Simulation summary

Crystal	Symmetry	System	Theory	Remark	Result
V2TiC2	-	(11-20) thin film, thickness ≈ 7 Å, indices referred to the ordered cell, Zr substituted for the outermost Ti	r²SCAN	-	density of electronic states g(E) within roughly 0.2 eV on either side of the Fermi level 0.425 states/eV per atom; DOS spin polarization near E_F 5.46 %; maximum site-projected spin moment 0.737 μ_B
AlScN2	P2/m, No. 10	Cd incorporated on the Al sublattice (site 2 of 2), substitution level 1/6	HSE06	doubtful: the run may have ended in a false, metastable or unconverged electronic or spin state	calculated widest band gap in the vicinity of the Fermi level 1.934 eV; M_tot per cell 0.000 μ_B; maximum site-projected spin moment 0.000 μ_B
HgPdTl2Cl6	C2/m, No. 12	(1 0 0) slab, film thickness 10.3 Å	r²SCAN	-	calculated direct band gap 1.802 eV
Cd2Mg2KAs3	R-3m, No. 166	-	HSE06	-	a 4.455 Å; c lattice constant 36.17 Å; mass density 4.305 g/cm3; average nearest-neighbor distance 2.739 Å; shortest interatomic distance 2.596 Å